Simulation summary

Calculations on dimethylbis(methylcyclopentadienyl)hafnium adsorbed on amorphous HfO2 with 6.7 OH per nm² (1.19 nm² cell) with transition-state theory on r2SCAN+rVV10 (remark: not checked against measurements; crowded by its periodic images; one patch of a glass that a learned potential made) yield an Arrhenius E_des for intact molecular desorption at 250 °C of 1.30 eV, a log10(A_des / s⁻¹) for molecular desorption at 250 °C of 18.1, a common logarithm of k_des in s⁻¹ for the molecularly adsorbed species leaving intact at 150 °C of 2.6, a common logarithm of k_des in s⁻¹ for the molecularly adsorbed species leaving intact at 250 °C of 5.5, a common logarithm of k_des in s⁻¹ for the molecularly adsorbed species leaving intact at 350 °C of 7.5 and a common logarithm of k_des in s⁻¹ for the molecularly adsorbed species leaving intact at 450 °C of 9.0.
Calculations on wurtzite GaN with charge-compensating vacancies on 4.17% of cation sites and 4.17% of N sites (stress-free, Ga46N46 cell) with r2SCAN+rVV10 (remark: this method missed its lab check) yield an εxx^∞ (x ⊥ c) of 5.60 and an optical dielectric constant along the c-axis of 5.62.
Calculations on C2H6 adsorbed on fluorinated β-Ga2O3(010), with 2.9 terminal F and 8.7 bridging F per nm² (coverage 0.73 per nm², intact) with r2SCAN+rVV10 (remark: not checked against measurements; the surface is metastable, as it has a lower form) yield an energy of adsorption, negative when adsorption is favorable of -0.42 eV.
Calculations on the N-for-O substitution in amorphous Ga-Zn oxide with 1 Ga to every 5 Zn (at an O site originally bonded to Ga at 1.84 Å, Zn at 1.96 Å, Zn at 2.06 Å, Zn at 2.15 Å) with HSE06 (remark: a learned potential made the glass; not checked against measurements, and a related check on crystals missed; one site in one model) yield a reaction energy Er for occupying the vacant O site from ½N₂ (charge state going from 0 to -1, electron chemical potential at the CBM, negative if downhill) of -0.26 eV and a reaction energy Er for occupying the vacant O site from ½N₂ (charge state going from +2 to -1, electron chemical potential at the CBM, negative if downhill) of -1.96 eV.
Calculations on zinc blende Ga0.75Sc0.25N with La on 2.08% of the cation sites (stress-free, one quasi-random Ga35Sc12LaN48 cell) with r²SCAN (remark: not checked against measurements) yield a total energy difference with respect to the wurtzite phase of 59.5 meV per formula unit.
Calculations on the gas-phase dissociative ionization e⁻ + Al(O)Me → AlMe⁺ + O + 2 e⁻ with PBE0-D3(BJ)//ωB97X-D3(BJ) (remark: not checked against measurements) yield a thermodynamic threshold energy at 0 K of 12.70 eV.
With DD-PBE0 on r2SCAN+rVV10 geometries, we obtain for a (001)-oriented anatase TiO₂/SnO₂ superlattice (1 and 1 cation planes in turn, stress-free, space group I-4m2) (remark: not checked against measurements) a calculated band gap of 4.13 eV.
With rev-vdW-DF2//r2SCAN+rVV10, we obtain for the reaction Ni* + 2 Cl* + TMEDA(g) → Ni vacancy + NiCl2(TMEDA)(g) (TMEDA = tetramethylethylenediamine) at a top Ni atom (originally bonded to 5 Cl) on NiCl2(10-14) (1.44 nm² cell) (remark: not checked against measurements) an overall reaction energy per atom removed of 0.78 eV.
Calculations on the initial uptake of (cyclopentadienyl)tris(dimethylamido)hafnium after the inhibitor iodoethane (100 Pa; a full layer wherever it stays) on clean (110) surface of tungsten in comparison with amorphous SiO₂ bearing 4.1 OH per square nanometer (precursor at 10 Pa) with transition-state theory on optB88-vdW//r2SCAN+rVV10 (no better than guessing on published processes) (remark: r2SCAN+rVV10 missed its lab check on sticking probabilities; first steps on ideal surfaces, not a film's selectivity; one patch of a glass that a learned potential made; the slab has a lower form; this approach missed its lab check on selectivity; uptake on W(110) is rough) yield a decadic logarithm of the uptake rate ratio r(W(110))/r(SiO₂) at 150 °C of -8.9, a decadic logarithm of the uptake rate ratio r(W(110))/r(SiO₂) at 250 °C of -9.3 and a decadic logarithm of the uptake rate ratio r(W(110))/r(SiO₂) at 350 °C of -9.6.
With detailed balance with unit sticking on optB88-vdW//rev-vdW-DF2, we obtain for SiBr₂Cl₂ adsorbed on the Si-terminated (101̄1) surface of hexagonal MoSi₂ (remark: the same calculation in rev-vdW-DF2 missed its lab check on binding energies) a log10(k_des/s⁻¹) at 200 °C of 11.0, a log10(k_des/s⁻¹) at 300 °C of 11.9 and a log10(k_des/s⁻¹) at 400 °C of 12.6.
Calculations on the reaction 1/2 [IrCl3]2(g) + 3/2 SiH4(g) → Ir(s) + 3/2 SiCl2(g) + 3 H2(g) with optB88-vdW//rev-vdW-DF2 (remark: this method missed its lab check, putting depositions too far uphill) yield an electronic contribution to the reaction energy of -2.06 eV, a ΔrG at 200 °C, pi = 1 bar for every gas of -3.77 eV, a ΔrG at 300 °C, pi = 1 bar for every gas of -4.09 eV and a ΔrG at 400 °C, pi = 1 bar for every gas of -4.42 eV.
Calculations on H interstitial in low-density amorphous InGaZnO₄ (5.53 g/cm³) (charge -1, as a hydroxyl whose O is bonded to Zn at 1.93 Å, Zn at 1.98 Å, with the next O 2.01 Å from H) with r²SCAN (remark: a learned potential made the glass; this method's wavenumbers just missed their lab check) yield a harmonic O–H stretch wavenumber of 3576 cm^-1, an O-H bond length of 0.973 Å and a net Bader charge of H of 0.59 e.